Computed values

r²SCAN+rVV10 predicts that acetylacetone (enol) adsorbed on α-cristobalite SiO2(101) with 4.9 NH2 per nm² (coverage 0.61 per nm², intact) (remark: the surface is metastable, as it has a lower form) has a deformation energy of the surface of 0.07 eV, a deformation energy of the adsorbate of 0.03 eV, an interaction energy of the deformed adsorbate and surface of -0.72 eV and a nonlocal dispersion term of the adsorption energy of -0.30 eV. rev-vdW-DF2 predicts that the band of the skeletal bend at CH bonded to two C (mixed with the C-C stretch of CH bonded to two C; 2 modes per cell) at the reacting site after the step Si-H* + SiPh(OMe)3 → Si-SiPh(OMe)2* + MeOH on hydrogen-terminated silicon (100)-(2×1) with one hydrogen atom at each end of every dimer (1.2 nm² cell) (remark: not checked against measurements; the product may have lower forms) has an infrared intensity (per cell, field normal to the surface) of 0.1 km/mol.